First-principles data

hexagonal W₃MoSe₈ in P6̄m2, conduction-band electrons by r2SCAN + SOC (remark: The undoped crystal's own electrons and holes change the coefficient by 10 μV/K or more up to 10¹⁸ per cm³ at 900 K, and the second set's often at heavier doping and lower temperature too. Those values hang on the gap, and on giving electrons and holes the same relaxation time. r2SCAN usually makes a gap too narrow. HSE06 gives these bands a gap of 1.31 eV) => Seebeck coefficient S at T = 600 K and doping concentration 1e+18 cm⁻³ -672 μV/K, Seebeck coefficient S at T = 600 K and doping concentration 1e+19 cm⁻³ -474 μV/K, Seebeck coefficient S at T = 600 K and doping concentration 1e+20 cm⁻³ -279 μV/K, Seebeck coefficient S at T = 600 K and doping concentration 1e+21 cm⁻³ -107 μV/K
hexagonal NaNbSe₂ in P6₃/mmc, conduction-band electrons by HSE06 + SOC => Seebeck coefficient S at T = 600 K and doping concentration 1e+18 cm⁻³ -678 μV/K, Seebeck coefficient S at T = 600 K and doping concentration 1e+19 cm⁻³ -480 μV/K, Seebeck coefficient S at T = 600 K and doping concentration 1e+20 cm⁻³ -286 μV/K, Seebeck coefficient S at T = 600 K and doping concentration 1e+21 cm⁻³ -114 μV/K
GaAlS3 in Cc, holes by r2SCAN + SOC => Seebeck coefficient S at T = 600 K and doping concentration 1e+18 cm⁻³ 726 μV/K, Seebeck coefficient S at T = 600 K and doping concentration 1e+19 cm⁻³ 528 μV/K, Seebeck coefficient S at T = 600 K and doping concentration 1e+20 cm⁻³ 331 μV/K, Seebeck coefficient S at T = 600 K and doping concentration 1e+21 cm⁻³ 142 μV/K
monoclinic Li₅TaO₅ in C2/m, conduction-band electrons by r2SCAN + SOC => Seebeck coefficient S at T = 600 K and doping concentration 1e+18 cm⁻³ -731 μV/K, Seebeck coefficient S at T = 600 K and doping concentration 1e+19 cm⁻³ -533 μV/K, Seebeck coefficient S at T = 600 K and doping concentration 1e+20 cm⁻³ -335 μV/K, Seebeck coefficient S at T = 600 K and doping concentration 1e+21 cm⁻³ -143 μV/K
orthorhombic cesium zirconate in Cmcm, conduction-band electrons by r2SCAN + SOC => Seebeck coefficient S at T = 600 K and doping concentration 1e+18 cm⁻³ -610 μV/K, Seebeck coefficient S at T = 600 K and doping concentration 1e+19 cm⁻³ -413 μV/K, Seebeck coefficient S at T = 600 K and doping concentration 1e+20 cm⁻³ -225 μV/K, Seebeck coefficient S at T = 600 K and doping concentration 1e+21 cm⁻³ -77 μV/K
orthorhombic (H₃O)LiSO₄ in Pna2₁, holes in the valence band by HSE06 + SOC (remark: The holes are so heavy that they may hop rather than move in bands, which the calculation assumes) => Seebeck coefficient S at T = 600 K and doping concentration 1e+18 cm⁻³ 831 μV/K, Seebeck coefficient S at T = 600 K and doping concentration 1e+19 cm⁻³ 633 μV/K, Seebeck coefficient S at T = 600 K and doping concentration 1e+20 cm⁻³ 434 μV/K, Seebeck coefficient S at T = 600 K and doping concentration 1e+21 cm⁻³ 236 μV/K
tetragonal Sr₂OTe in P4/nmm, holes in the valence band by HSE06 + SOC => Seebeck coefficient S at T = 600 K and doping concentration 1e+18 cm⁻³ 627 μV/K, Seebeck coefficient S at T = 600 K and doping concentration 1e+19 cm⁻³ 429 μV/K, Seebeck coefficient S at T = 600 K and doping concentration 1e+20 cm⁻³ 234 μV/K, Seebeck coefficient S at T = 600 K and doping concentration 1e+21 cm⁻³ 82 μV/K
trigonal Al₂WO₆ in P3̄1m, conduction-band electrons by r2SCAN + SOC => Seebeck coefficient S at T = 600 K and doping concentration 1e+18 cm⁻³ -809 μV/K, Seebeck coefficient S at T = 600 K and doping concentration 1e+19 cm⁻³ -611 μV/K, Seebeck coefficient S at T = 600 K and doping concentration 1e+20 cm⁻³ -413 μV/K, Seebeck coefficient S at T = 600 K and doping concentration 1e+21 cm⁻³ -217 μV/K
anorpiment (arsenic trisulfide) in P1̄, conduction-band electrons by r2SCAN + SOC => Seebeck coefficient S at T = 600 K and doping concentration 1e+18 cm⁻³ -667 μV/K, Seebeck coefficient S at T = 600 K and doping concentration 1e+19 cm⁻³ -469 μV/K, Seebeck coefficient S at T = 600 K and doping concentration 1e+20 cm⁻³ -272 μV/K, Seebeck coefficient S at T = 600 K and doping concentration 1e+21 cm⁻³ -90 μV/K
orthorhombic BaAu₂SnS₄ in C222₁, holes in the valence band by r2SCAN + SOC (remark: The undoped crystal's own electrons and holes change the coefficient by 10 μV/K or more up to 10¹⁸ per cm³ at 900 K, and the second set's often at heavier doping and lower temperature too. Those values hang on the gap, and on giving electrons and holes the same relaxation time. r2SCAN usually makes a gap too narrow. HSE06 gives these bands a gap of 1.40 eV) => Seebeck coefficient S at T = 600 K and doping concentration 1e+18 cm⁻³ 509 μV/K, Seebeck coefficient S at T = 600 K and doping concentration 1e+19 cm⁻³ 314 μV/K, Seebeck coefficient S at T = 600 K and doping concentration 1e+20 cm⁻³ 138 μV/K, Seebeck coefficient S at T = 600 K and doping concentration 1e+21 cm⁻³ 28 μV/K
orthorhombic CaTi₂O₅ in Pmmn, conduction-band electrons by HSE06 + SOC => Seebeck coefficient S at T = 600 K and doping concentration 1e+18 cm⁻³ -663 μV/K, Seebeck coefficient S at T = 600 K and doping concentration 1e+19 cm⁻³ -465 μV/K, Seebeck coefficient S at T = 600 K and doping concentration 1e+20 cm⁻³ -269 μV/K, Seebeck coefficient S at T = 600 K and doping concentration 1e+21 cm⁻³ -88 μV/K
triclinic magnesium hexafluoroantimonate in P1̄, conduction-band electrons by r2SCAN + SOC => Seebeck coefficient S at T = 600 K and doping concentration 1e+18 cm⁻³ -555 μV/K, Seebeck coefficient S at T = 600 K and doping concentration 1e+19 cm⁻³ -358 μV/K, Seebeck coefficient S at T = 600 K and doping concentration 1e+20 cm⁻³ -173 μV/K, Seebeck coefficient S at T = 600 K and doping concentration 1e+21 cm⁻³ -46 μV/K
GeSiSe3 in C2/m, electrons by r2SCAN + SOC (remark: The undoped crystal's own electrons and holes change the coefficient by 10 μV/K or more up to 10¹⁸ per cm³ at 900 K, and the second set's often at heavier doping and lower temperature too. Those values hang on the gap, and on giving electrons and holes the same relaxation time. r2SCAN usually makes a gap too narrow. HSE06 gives these bands a gap of 1.55 eV) => Seebeck coefficient S at T = 600 K and doping concentration 1e+18 cm⁻³ -518 μV/K, Seebeck coefficient S at T = 600 K and doping concentration 1e+19 cm⁻³ -322 μV/K, Seebeck coefficient S at T = 600 K and doping concentration 1e+20 cm⁻³ -144 μV/K, Seebeck coefficient S at T = 600 K and doping concentration 1e+21 cm⁻³ -71 μV/K
monoclinic SnH₅C₂PO₃ in Cc, holes in the valence band by r2SCAN + SOC => Seebeck coefficient S at T = 600 K and doping concentration 1e+18 cm⁻³ 798 μV/K, Seebeck coefficient S at T = 600 K and doping concentration 1e+19 cm⁻³ 600 μV/K, Seebeck coefficient S at T = 600 K and doping concentration 1e+20 cm⁻³ 402 μV/K, Seebeck coefficient S at T = 600 K and doping concentration 1e+21 cm⁻³ 202 μV/K
tetragonal Ba₃In₂O₆ in I4/mmm, conduction-band electrons by HSE06 + SOC => Seebeck coefficient S at T = 600 K and doping concentration 1e+18 cm⁻³ -480 μV/K, Seebeck coefficient S at T = 600 K and doping concentration 1e+19 cm⁻³ -286 μV/K, Seebeck coefficient S at T = 600 K and doping concentration 1e+20 cm⁻³ -118 μV/K
chalcopyrite copper gallium diselenide, conduction-band electrons by HSE06 + SOC => Seebeck coefficient S at T = 600 K and doping concentration 1e+18 cm⁻³ -312 μV/K, Seebeck coefficient S at T = 600 K and doping concentration 1e+19 cm⁻³ -138 μV/K, Seebeck coefficient S at T = 600 K and doping concentration 1e+20 cm⁻³ -44 μV/K